Formula; Space group; System; Functional; Result
BGa3P4; R3m, no. 160; at 20 GPa; SCAN0; calculated band gap 2.0 eV
Zr4Ta4SiGe3; Amm2; -; r2SCAN meta-GGA; density of states within about 0.4 eV of the Fermi level 0.470 states/eV per atom
CaO2S2Sr3; P4/mmm, no. 123; -; AM05; volume 22 Å³/atom
F3KLi2; I4/mmm, no. 139; -; r²SCAN-L; volume 11 Å³/atom